Computed values

Q: What does HSE06 hybrid DFT give for V_{Cl}^× (site 1 of 2) in Cl5 Cs2 F1 Ir1 (space group I4mm) (36-atom cell)?
A: The net spin moment of the cell is 3 μB and the largest spin moment on one atom is 0.749 μB.